Calculated properties

monoclinic KNaNpO$_{3}$ [P2$_{1}$/m] was studied in DFT (r2SCAN), where its nearest-neighbour Np–O distance equals 2.07 Å, its nearest-neighbour Na–O distance equals 2.38 Å and its nearest-neighbour K–O distance equals 2.64 Å. Within DFT (r2SCAN), rhombohedral Sc$_{2}$Mg$_{2}$Ni$_{3}$ [R-3m] is found to have a nearest-neighbour Sc–Ni distance of 2.54 Å and a nearest-neighbour Mg–Ni distance of 2.64 Å. Within r²SCAN+rVV10, rhombohedral Ba$_{8}$BiSb$_{3}$Br$_{4}$ [R-3m] is found to have a nearest-neighbour Ba–Sb distance of 3.41 Å, a nearest-neighbour Ba–Bi distance of 3.44 Å and a nearest-neighbour Ba–Br distance of 3.51 Å. Within r²SCAN+rVV10, trigonal AuInTe$_{2}$ [P3m1] is found to have a nearest-neighbour Au–Te distance of 2.63 Å and a nearest-neighbour In–Te distance of 2.78 Å. Within r²SCAN+rVV10, tetragonal NaLaSe$_{4}$ [P4/nbm] is found to have a minimum Se–Se interatomic distance of 2.39 Å, a nearest-neighbour La–Se distance of 3.10 Å and a nearest-neighbour Na–Se distance of 3.15 Å. Within DFT (r2SCAN), CoSn2 [Fm-3m] is found to have a nearest-neighbour Co–Sn distance of 2.66 Å. Within DFT (r2SCAN), trigonal CaOs$_{2}$O$_{6}$ [P-31m] is found to have a nearest-neighbour Os–O distance of 1.96 Å and a nearest-neighbour Ca–O distance of 2.39 Å. Within r²SCAN+U, orthorhombic CsCoAcF$_{6}$ [Imma] is found to have a nearest-neighbour Co–F distance of 2.02 Å, a nearest-neighbour Ac–F distance of 2.45 Å and a nearest-neighbour Cs–F distance of 3.05 Å.